Al incorporated on the Hf sublattice next to F incorporated on the O sublattice (Al_Hf–F_O) in monoclinic hafnium oxide [P21/c] (charge +1, spin 1/2, on the O site with 3 Hf at a mean 2.08 Å, about C1 symmetry, nucleus: Hf with 7 O at 2.04 to 2.21 Å, 2.21 Å from the atom with the most spin) was studied in PBEsol on HSE06 geometries (remark: a lower, rearranged state exists; the isotropic part lacks core polarization), where its ¹⁷⁷Hf isotropic hyperfine parameter a_iso equals -11.9 MHz and its b(¹⁷⁷Hf) in A∥ = a + 2b equals 0.55 MHz.